First-principles data

According to DFT (r2SCAN), the (011̄2) surface plane of lanthanum gold oxide LaAuO₂ (R3̄m) has an ionisation energy of 4.83 eV. According to DFT (r2SCAN), molybdenum borosilicide (Mo₅SiB₂) (I4/mcm) has a ΔHf of -0.42 eV/atom. According to r2SCAN+rVV10, Li₃SbSe₄ (Pmn2₁) has a ΔHf of -0.88 eV/atom. According to HSE06, as a correction to r2SCAN+rVV10, the (0 0 1) surface plane of barium titanium nitride BaTiN₂ (P4/nmm) has an ionization potential from the HSE06 hybrid functional of 2.13 eV and an EA (HSE06, most stable surface) of 0.42 eV. At the DFT (r2SCAN) level, a (1 1 0)-oriented FeB-type hafnium monosilicide surface (Pnma) shows a γ_surf of 1.89 J/m^2. At the r2SCAN+rVV10 level, In₃SeS₂ (Cmcm) shows a magnetization M of 0.00 μ_B/atom. According to r2SCAN+rVV10, Cs₂NaSbCl₆ double perovskite (Fm3̄m) has a volume of 30.3 Å³/atom. According to the study of a defect (r2SCAN, against HSE06's band edges, with one trapped carrier's self-interaction removed), a Sb dopant on a Te site in magnesium zinc telluride MgZnTe₂ (Pna2₁) has a formation energy of the defect with the Fermi level at mid-gap, under growth conditions that favour it of 0.58 eV. According to DFT (r2SCAN), intermetallic NiPt₃ (P4/mmm) has a density ρ of 18.78 g/cm³, a ΔE vs. competing phases of 3 meV/atom, a cohesive energy of the solid of 5.52 eV/atom and a D(EF) of 0.70 per eV per atom. At the r2SCAN+rVV10 level, the potassium tin oxide K₂Sn₂O₃ (Pmna) shows a magnetization M of 0.00 μ_B/atom. At the DFT (r2SCAN) level, a (0 0 1)-oriented intermetallic Ir₂Au₄Be₃ surface (I4/mmm) shows a r2SCAN-calculated energy of nondissociative adsorption of H₂O of -0.23 eV. According to r2SCAN+rVV10, Cs3KAu4 (P4/mmm) has a volume of 34.7 Å³/atom.